Simulation summary

hexagonal InBi [P6<sub>3</sub>/mmc] was studied in DFT-PBE, where its K<sub>0</sub> equals 37 GPa.
Within EAM (force field), monoclinic Fe<sub>3</sub>PdNi<sub>2</sub> [C2/m] (biaxially strained by +1% in the (001) plane) is found to have a volume per atom of 12 Å^3/atom.
orthorhombic Ge<sub>9</sub>Sn [Imm2] was studied in DFT-PBE (remark: doubtful), where its density of states within about 0.2 eV of the Fermi energy equals 0.044 states/eV per atom.
Within DFT-PBE, tetragonal BaSrOSe [P4/mmm] is found to have a calculated lowest direct band-gap energy E<sub>dir</sub> of 1.737 eV.
monoclinic Ti<sub>2</sub>SiGe [C2/m] ((001) in-plane biaxial strain of +2%, no out-of-plane cell relaxation) was studied in DFT (r2SCAN) (remark: doubtful), where its Fermi velocity averaged over the Fermi surface equals 3.748 10⁵ m/s.
Within DFT-PBEsol, CsCl-type CaHg (remark: doubtful) is found to have a density of states within about 0.2 eV of the Fermi energy of 0.626 states/eV per atom and a Fermi velocity averaged over the Fermi surface of 7.109 10⁵ m/s.
Within DFT (LDA), tetragonal AgZr<sub>2</sub> [I4/mmm] is found to have a minimum optical phonon frequency ω<sub>min</sub> at the Γ point (imaginary modes negative) of 122.5 cm-1.
Within DFT (r2SCAN), rhombohedral Ba<sub>3</sub>WO<sub>6</sub> [R-3] (remark: doubtful) is found to have a hole effective mass (harmonic mean over directions) of 3.946 m_0.
zinc-blende CdTe [F-43m] (-1.2% biaxial strain in the (001) plane) was studied in SCAN, where its energy relative to the unstrained structure equals 1.320 meV atom⁻¹ and its average in-plane stress (tensile positive) equals -0.504 GPa.
cubic Ta<sub>3</sub>TiB<sub>4</sub> [Pm-3m] (fixed Ta<sub>3</sub>TiC<sub>4</sub> cell) was studied in PBE+rVV10L, where its density of states within about 0.2 eV of the Fermi energy equals 0.215 states/eV per atom.
Within DFT (r2SCAN), HfZr3Mo2N6 [P-3m1] is found to have a density of states within about 0.4 eV of the Fermi energy of 0.397 states/eV per atom.
Zr3Nb2WN6 [Cmmm] was studied in DFT-PBEsol, where its mass per unit volume equals 9.131 g/cm³, its nearest-neighbor distance averaged over all atoms equals 2.215 Å, its unit-cell edge length a equals 4.442 Å, its lattice parameter b equals 13.35 Å, its lattice parameter c equals 4.462 Å and its avg. NN distance at the Zr site (6 neighbors) equals 2.226 Å.